Q: What does BEEF-vdW give for orthorhombic intermetallic Mo$_3$RhAl$_4$ [Cmmm]?
A: The DOS within ~0.2 eV of E$_F$ is 0.621 states/eV per atom.

Task: estimate the HISS result for monoclinic intermetallic Hg$_2$Pd$_3$ [C2/m] (lattice fixed to that of Hg$_2$Ag$_3$).
Answer: DOS within ~0.2 eV of E$_F$ 0.309 states/eV per atom

Q: What does TM give for tetragonal intermetallic LaAuGa$_6$ [P4/mmm] (under 10 GPa pressure) (remark: doubtful: the cell isn't fully relaxed)?
A: The DOS within ~0.2 eV of E$_F$ is 0.238 states/eV per atom.

Task: estimate the rev-vdW-DF2 result for Ti4GeC2S [P-6m2].
Answer: DOS within ~0.2 eV of E$_F$ 0.402 states/eV per atom

Task: estimate the PBEsol+SOC result for tetragonal intermetallic Fe$_2$CoPtNi$_2$ [P4mm] (-2.4% (110) biaxial strain, out-of-plane dimension fixed).
Answer: DOS within ~0.2 eV of E$_F$ 0.989 states/eV per atom, maximum spin magnetic moment on a single atom 2.634 μB and magnitude of the largest atomic orbital magnetic moment 0.065 μB

Q: What does PBEsol+SOC give for CuBa2TeO6 [I4/mmm]?
A: The DOS within ~0.2 eV of E$_F$ is 0.154 states/eV per atom, the maximum spin magnetic moment on a single atom is 0.484 μB and the magnitude of the largest atomic orbital magnetic moment is 0.120 μB.

Q: What does revTPSS give for tetragonal intermetallic WRuCu$_2$ [I$\bar{4}$m2]?
A: The DOS within ~0.2 eV of E$_F$ is 0.464 states/eV per atom and the mean Fermi speed is 3.154 10⁵ m/s.

Task: estimate the MS-B86bl result for orthorhombic Si$_4$C$_3$Ge [Pmm2] (under biaxial strain of +1% in the (001) plane).
Answer: DOS within ~0.2 eV of E$_F$ 0.096 states/eV per atom and mean in-plane stress (negative in compression) 2.997 GPa

Task: estimate the r²SCAN result for hexagonal TiBC [P6$_3$/mmc].
Answer: DOS within ~0.2 eV of E$_F$ 0.481 states/eV per atom, ħω_p (directional average) 6.613 eV, intraband plasma frequency ω$_p$ (E ∥ ab) 6.536 eV, Drude plasma frequency for light polarized along c 6.765 eV, direction-averaged ρλ 6.449 10⁻¹⁶ Ω m² and ρ$_{0λ}$ within the basal plane 6.746 10⁻¹⁶ Ω m²

Task: estimate the rev-vdW-DF2 result for tetragonal intermetallic NbCu$_2$ [I4/mmm].
Answer: DOS within ~0.2 eV of E$_F$ 0.693 states/eV per atom and mean Fermi speed 5.897 10⁵ m/s

Q: What does rev-vdW-DF2 give for cubic intermetallic PtIn$_4$ [Pm$\bar{3}$m]?
A: The DOS within ~0.2 eV of E$_F$ is 0.608 states/eV per atom.

Q: What does r²SCAN give for cubic intermetallic ZrNiCuAl [F$\bar{4}$3m] (+1.5% (001) biaxial strain, out-of-plane dimension fixed)?
A: The DOS within ~0.2 eV of E$_F$ is 0.436 states/eV per atom, the mean Fermi speed is 3.819 10⁵ m/s, the strain-induced change in total energy is 6.465 meV atom⁻¹ and the mean in-plane stress (negative in compression) is 4.628 GPa.

Q: What does SCAN+rVV10 give for rhombohedral zirconium nickel silicide ZrNiSi$_4$ [R$\bar{3}$m] (lattice fixed to that of TiNiSi$_4$)?
A: The DOS within ~0.2 eV of E$_F$ is 0.229 states/eV per atom.

Task: estimate the rev-vdW-DF2 result for W4Rh [I4/mmm].
Answer: DOS within ~0.2 eV of E$_F$ 1.290 states/eV per atom

Q: What does r²SCAN give for tetragonal platinum aluminum silicide PtAlSi [P4/nmm]?
A: The DOS within ~0.2 eV of E$_F$ is 0.315 states/eV per atom, the ħω_p (directional average) is 6.780 eV, the intraband plasma frequency ω$_p$ (E ∥ ab) is 7.267 eV, the Drude plasma frequency for light polarized along c is 5.681 eV, the direction-averaged ρλ is 11.16 10⁻¹⁶ Ω m² and the ρ$_{0λ}$ within the basal plane is 9.740 10⁻¹⁶ Ω m².

Task: estimate the HSE result for tetragonal barium silver silicide BaAgSi$_6$ [P4/mmm] (lattice fixed to that of BaAgGa$_6$) (remark: doubtful).
Answer: DOS within ~0.2 eV of E$_F$ 0.323 states/eV per atom

Task: estimate the r²SCAN result for cubic intermetallic Y$_2$CuPd [Fm$\bar{3}$m].
Answer: DOS within ~0.2 eV of E$_F$ 0.651 states/eV per atom, mean Fermi speed 5.667 10⁵ m/s, ħω_p (directional average) 5.617 eV and direction-averaged ρλ 9.461 10⁻¹⁶ Ω m²

Q: What does HSE give for SrLaAu2P2 [P-3m1] (on the lattice of SrLaPt2P2)?
A: The DOS within ~0.2 eV of E$_F$ is 0.284 states/eV per atom.

Q: What does LAK give for ScZrTi2As2 [I4mm]?
A: The DOS within ~0.2 eV of E$_F$ is 0.635 states/eV per atom.

Task: estimate the WC result for tetragonal titanium copper antimonide TiCu$_5$Sb [P4/mmm].
Answer: DOS within ~0.2 eV of E$_F$ 0.766 states/eV per atom

Task: estimate the HSE result for CoW [Pm-3m] (on the lattice of CoFe).
Answer: DOS within ~0.2 eV of E$_F$ 0.457 states/eV per atom, spin polarization near the Fermi level 14.52 % and maximum spin magnetic moment on a single atom 1.861 μB

Task: estimate the OFR2 result for orthorhombic intermetallic Ta$_2$Al$_3$Pb [Fmmm].
Answer: DOS within ~0.2 eV of E$_F$ 0.343 states/eV per atom

Q: What does HSE give for orthorhombic intermetallic Sr$_2$Cu [Pnnm]?
A: The DOS within ~0.2 eV of E$_F$ is 0.620 states/eV per atom, the Hill shear modulus is 9.47 GPa, the Hill Young's modulus E$_H$ is 24.07 GPa, the Hill-averaged Poisson ratio is 0.271, the longitudinal sound speed in the polycrystalline material is 3.084 km s⁻¹ and the isotropic aggregate V$_S$ is 1.730 km s⁻¹.

Task: estimate the rev-vdW-DF2 result for tetragonal intermetallic Hf$_3$ScAg$_4$ [I4mm].
Answer: DOS within ~0.2 eV of E$_F$ 0.619 states/eV per atom

Q: What does HSE give for AgIn [P63/mmc]?
A: The DOS within ~0.2 eV of E$_F$ is 0.384 states/eV per atom and the mean Fermi speed is 11.72 10⁵ m/s.

Task: estimate the vdW-DF-cx result for tetragonal intermetallic CuNi$_2$Co$_3$ [P4/mmm].
Answer: DOS within ~0.2 eV of E$_F$ 1.123 states/eV per atom, spin polarization near the Fermi level -72.63 % and maximum spin magnetic moment on a single atom 1.651 μB

Q: What does MS-PBEl give for tetragonal intermetallic LuCuIn$_3$ [I4mm]?
A: The DOS within ~0.2 eV of E$_F$ is 0.239 states/eV per atom.

Q: What does optPBE-vdW give for cubic intermetallic ScCu$_4$Cd [F$\bar{4}$3m]?
A: The DOS within ~0.2 eV of E$_F$ is 0.488 states/eV per atom.

Task: estimate the PBEsol+SOC result for orthorhombic intermetallic Ca$_2$AgZn$_2$ [Immm].
Answer: DOS within ~0.2 eV of E$_F$ 0.572 states/eV per atom

Task: estimate the GGA-PBEsol result for LaMnFeSi2 [I-4m2].
Answer: DOS within ~0.2 eV of E$_F$ 0.639 states/eV per atom, spin polarization near the Fermi level -14.98 % and maximum spin magnetic moment on a single atom 2.130 μB

Task: estimate the r²SCAN result for Mo3IrRuAl3 [P3m1].
Answer: DOS within ~0.2 eV of E$_F$ 0.394 states/eV per atom

Task: estimate the vdW-DF2 result for tetragonal intermetallic Rh$_2$ZnIn [P4/mmm].
Answer: DOS within ~0.2 eV of E$_F$ 0.394 states/eV per atom and mean Fermi speed 5.193 10⁵ m/s